When Li₂InScSSe₃ (space group P1, triclinic) (on the lattice of Li2InAlSSe3) is calculated with r²SCAN, the mean electron mass is 0.79 electron masses. We ran optB88-vdW on PoBiBr (space group P3m1) (+1% uniaxial strain along [11-20]) and found that its mean electron mass is 0.13 electron masses.